First-principles data

| formula | space group | functional | result |
|---|---|---|---|
| In2S3 | Pbam | r²SCAN+rVV10 | hole density of states mass 2.0 m_e; effective density of valence states at 300 K 7.3e+19 per cm³; distance to the next valence band 0.00 eV |
| barium ditelluride (BaTe₂) | Pnma | r²SCAN+rVV10 | formation energy -1.43 eV per atom |
| potassium ozonide (KO₃) | I4/mcm | HSE06 | computed band gap 3.36 eV |
| La₂RhIr₃P₄ | P4̄m2 | r2SCAN | electrons per atom (filled shells, Ir 5d) 7.9; band centre from the Fermi level (filled shells, Ir 5d) -3.60 eV; electrons per atom (filled shells, P 3p) 3.5; band centre from the Fermi level (filled shells, P 3p) -4.90 eV |
| LiNdP4O12 | C2/c | r2SCAN | distance to the next valence band 0.00 eV |
| LaY₃In₂ | Pmc2₁ | r2SCAN | nearest neighbours (Y–In) 3.08 Å; nearest neighbours (La–La) 3.43 Å |
| In(NH₃)F₃ | Aem2 | r²SCAN+rVV10 | electron effective mass 0.54 electron masses |
| Sc2Co7 | C2/m | r2SCAN | mean Bader charge (Sc) 1.53 e; mean Bader charge (Co) -0.44 e |
| Ra₃Gd₂MoO₉ | P3̄m1 | r2SCAN | site moments (Gd) 6.80 μB |
| Ba4Sb4Se11 | Pnnm | r²SCAN+rVV10 | electron density of states mass 4.0 m_e; effective density of conduction states at 300 K 2e+20 per cm³; distance to the next conduction band 0.00 eV; hole mass 1.1 m_e; hole density of states mass 1.7 m_e; effective density of valence states at 300 K 5.8e+19 per cm³ |
| KCoMnCl₆ | P1 | r²SCAN+U+rVV10 | volume 25.8 Å³ per atom |
| LaYPt₂Si₂ | P3̄m1 | r2SCAN | shear modulus 41.4 GPa; Young's modulus 111 GPa; Poisson ratio 0.34; density 8.81 g/cm³; hydrostatic bulk modulus 110 GPa; universal anisotropy index 0.30 |
| NiAu₂ | I4/mmm | r2SCAN | permittivity at 633 nm (ε1) -11; permittivity at 633 nm (ε2) 19 |
| RbPaTe₂Cl | P2₁/m | r²SCAN+rVV10 | nearest neighbours (Pa–Cl) 2.63 Å; nearest neighbours (Pa–Te) 3.03 Å; nearest neighbours (Rb–Cl) 3.22 Å |
| CrMnRhGe | F4̄3m | r2SCAN | reflectance (450 nm) 45 %; reflectance (550 nm) 46 %; reflectance (633 nm) 47 %; reflectance (650 nm) 47 % |
| Fe₂MnGa | P4/mmm | r2SCAN | log moment slope with log volume 0.52; hydrostatic bulk modulus 154 GPa |
| RbLa₂C₆O₆N₆Cl | P6₃/m | r2SCAN | formation energy -1.42 eV per atom |
| CsCaPdF₆ | Imma | HSE06 | computed least direct gap 3.16 eV |
| CaPdBi₂ | Cmcm | r²SCAN+rVV10 | resistivity times mean free path along worst axis 30.0 ×10⁻¹⁶ Ω m² |
| NbW₂Si₆ | C222 | r2SCAN | mean Bader basin volume (Nb) 13.0 Å³; mean Bader basin volume (W) 15.3 Å³; mean Bader basin volume (Si) 13.3 Å³ |
| cesium hydrogen sulfate (CsHSO₄) | P2₁/c | r2SCAN | gap slope with pressure 239 meV/GPa; computed gap slope with log volume -4.24 eV; computed least direct gap slope with log volume -4.19 eV; hydrostatic bulk modulus 17.7 GPa |
| C13H10F3N3O2 | P-1 | r²SCAN+rVV10 | electron effective mass 2.10 electron masses |
| silver selenide (Ag₂Se) | Pnma | r2SCAN | elastic constant (C11) 74.0 GPa; elastic constant (C12) 55.5 GPa; elastic constant (C13) 50.7 GPa; elastic constant (C22) 98.4 GPa; elastic constant (C23) 54.2 GPa; elastic constant (C33) 77.6 GPa |
| TlOsTaO₆ | Cm | r2SCAN | hole mass (along b) 3.4 m_e; hole mass (at 16° from the normal to the ab plane) 4.2 m_e; hole mass (at 16° from a) 9.9 m_e |